r2SCAN gives In3AlP2As2 in Pmm2 a lowest optical-branch frequency at the BZ center (negative for an imaginary mode) of 51.06 cm-1, an average κL at 300 K of 20.49 W/m·K and a direction-averaged lattice contribution to the thermal conductivity at 300 K with every element isotopically pure of 20.52 W/m·K.